InGeTe3 [P-31m, #162]
functional: rVV10
lowest optical phonon at the zone centre (negative if imaginary): -29.93 cm⁻¹

CaYPt2 [C2, #5]
functional: r²SCAN
lattice constant a: 3.863 Å
lattice constant b: 10.64 Å
lattice constant c: 4.355 Å
density: 9.633 g/cm³
mean distance to the nearest neighbour: 2.870 Å
mean distance from Y to its 7 nearest neighbours: 2.992 Å